Simulation summary

Task: estimate the PBEsol result for NiCo₃ [P4/mmm].
Answer: volume 10.6 Å³ per atom

Q: What does vdW-DF give for Cu₅Ir [Cmmm]?
A: The theoretical band gap is 0.00 eV.